DFT results

1. V2Fe4CdO12 (P63/mmc): r2SCAN+U maximum magnetic moment on an individual atom 3.83 Bohr magnetons, E(lowest non-FM order) − E(FM) -227 meV per magnetic atom
2. Sn2RhCr (P-3m1): DFT-r2SCAN formation energy -0.26 eV per atom
3. MnCrVTi3C (F-43m): DFT-r2SCAN formation energy -0.31 eV per atom
4. LaFeCoP2 (I-4m2): DFT-PBEsol formation energy -1.10 eV per atom
5. WScGe2 (Cmmm): DFT-r2SCAN ρ_calc 8.99 g/cm^3, formation energy ΔEcp relative to the most competing phases 48 meV per atom, energy of cohesion 5.34 eV per atom, density of states at the Fermi level 0.37 per eV per atom
6. CoLaSi (P4/nmm), double counting: fixed, bands: pbesol, kelvin: 600: PBEsol+DMFT at 600 K with a fixed double counting, paramagnetic DMFT spectral gap in the paramagnetic state 0.0 eV, m*/m_band (DMFT) 1.60, DMFT Sommerfeld coefficient per mole of formula units 11.5 mJ/(mol K²), DMFT long-time local moment along one axis in the paramagnetic state, maximum over sites 0.30 Bohr magnetons, largest unscreened (instantaneous) local moment along one axis within DMFT 1.43 Bohr magnetons
7. LaScB6H24 (R32): r2SCANh average energy required to remove all H2 0.35 eV per molecule, relative mass loss Δm/m0 on full H2 removal 8.86 %
8. MgMoO4 (F-43m): DFT-r2SCAN formation energy -2.42 eV per atom; vs measured: MgMoO4 (C2/m): formation enthalpy -1401.2 kJ/mol (298 K)
9. CoSbF6 (P-1): r2SCAN+U+rVV10 formation energy -2.31 eV per atom
10. MnFeO(PO4) (C2/c): r2SCAN+U maximum magnetic moment on an individual atom 4.18 Bohr magnetons, saturation magnetic polarisation Js 0.00 T, E(lowest non-FM order) − E(FM) -117 meV per magnetic atom
11. zinc orthovanadate (Cmce): DFT-r2SCAN G 52 GPa, Young's modulus E 138 GPa
12. RaFe2O3(OH)2·9H2O (P-1): r2SCAN+U+rVV10 G 14 GPa, Young's modulus E 35 GPa